Computed values

Within PBEsol, epitaxial Ta strained to the in-plane lattice of Ir(110) (remark: the same calculation in r2SCAN+rVV10 missed its lab check on wetting) is found to have a film growth energy per atom for ML 1 with unstrained bulk metal as the reference (negative sign = wetting) of -0.97 eV, a ΔEf (ML 2) per atom vs. unstrained bulk metal of 0.35 eV, a ΔEf (ML 3) per atom vs. unstrained bulk metal of 0.12 eV, a γ(1 ML/substrate) − γ(bare substrate), with μ_metal = E_bulk of -1.50 J m-2, an Eb per atom at 1 ML vs. free atoms (positive = bound) of 9.90 eV and an energy per film atom to move the first monolayer from on top of the substrate to just below its top layer of -0.64 eV.
YMgAg (space group P-62m) (r2SCAN-relaxed structure) was studied in HSE06 + Boltzmann transport with a constant mean free path (remark: not checked against measurements), where its orbital contribution to the transverse MR ratio (3-axis avg., B·λ = 100 T·nm) equals 2.0 %, its orbital contribution to the transverse MR ratio (3-axis avg., B·λ = 1000 T·nm) equals 43 %, its orbital contribution to the longitudinal magnetoresistance at Bλ = 100 T nm, averaged over x, y and z equals 1.1 % and its orbital contribution to the longitudinal magnetoresistance at Bλ = 1000 T nm, averaged over x, y and z equals 18 %.
Within ωB97M-V/SMD//B3LYP-D4, the intermediate in the aqueous cleavage of the Ge-H bond of Ge(GeH3)2(OH)-H (a cluster model of germanium) by HF2⁻ (3 further explicit waters, etchant at 1 mol/L, associative path; at this point: adduct) is found to have a WBI of the Ge–H bond to the leaving group of 0.94, an IAO atomic charge at the Ge centre of 0.57 e, an IAO charge on the leaving H of -0.09 e and a Wiberg bond order of the new Ge–F bond of 0.22.
the gas-phase dissociation Ir(hfac)(cod)⁻ → Ir(hfac)⁻ + cod (cod: 1,5-cyclooctadiene, hfac: hexafluoroacetylacetonato) was studied in ωB97M-V//ωB97X-D3(BJ) (remark: not checked against measurements; spin-contaminated), where its energy of dissociation at 0 K equals 5.08 eV.